Simulation summary

Task: estimate the r2SCAN+rVV10 result for the reaction (O)2AlEt* + H2O → (O)2Al(OH)* + C2H6 (co-reactant's ligand exchange; following O-H* + AlEt3 → O-AlEt2* + C2H6 and then O-H* + O-AlEt2* → (O)2AlEt* + C2H6; the grafted Al is bonded to one Al, two O and one OH of the surface) on hydroxylated α-Al2O3(0001) with 15.3 bridging OH/nm² (surface cell area 1.37 nm²) (remark: the saddle covers only a later part of the step).
Answer: R(Al-O) in the transition-state geometry, new bond 1.73 Å, R(H-O) in the transition-state geometry, new bond 0.99 Å, R(H-C) in the transition-state geometry, new bond 1.45 Å, TS bond length of the shorter of the two O–H bonds that are cleaved 1.18 Å, R(O-H) in the transition-state geometry, longer of the two bonds broken 4.89 Å and transition-state interatomic distance of the Al–C bond broken in the reaction 2.12 Å

Q: What does r2SCAN+rVV10 give for the reaction O-AlEt2* + H2O → O-AlEt(OH)* + C2H6 (co-reactant's ligand exchange; following O-H* + AlEt3 → O-AlEt2* + C2H6; the grafted Al is bonded to one O and one OH of the surface) on α-cristobalite SiO2(101) with single silanols (one OH per surface Si) at 4.9 per nm² (surface cell area 1.63 nm²)?
A: The R(Al-O) in the transition-state geometry, new bond is 1.83 Å, the R(H-O) in the transition-state geometry, new bond is 1.40 Å, the R(H-C) in the transition-state geometry, new bond is 1.39 Å, the TS bond length of the shorter of the two O–H bonds that are cleaved is 1.06 Å, the R(O-H) in the transition-state geometry, longer of the two bonds broken is 1.26 Å and the transition-state interatomic distance of the Al–C bond broken in the reaction is 2.10 Å.

Q: What does r2SCAN+rVV10 give for the reaction O-AlEt2* + H2O → O-AlEt(OH)* + C2H6 (co-reactant's ligand exchange; following O-H* + AlEt3 → O-AlEt2* + C2H6; the grafted Al is bonded to one O and one OH of the surface) on amorphous InGaZnO4 with 6.9 OH per nm² (1.16 nm² cell) (remark: one patch of a glass that a learned potential made; the reference surface relaxed to a lower form)?
A: The R(Al-O) in the transition-state geometry, new bond is 1.76 Å, the R(H-O) in the transition-state geometry, new bond is 0.98 Å, the R(H-C) in the transition-state geometry, new bond is 1.43 Å, the TS bond length of the shorter of the two O–H bonds that are cleaved is 1.22 Å, the R(O-H) in the transition-state geometry, longer of the two bonds broken is 1.92 Å and the transition-state interatomic distance of the Al–C bond broken in the reaction is 2.13 Å.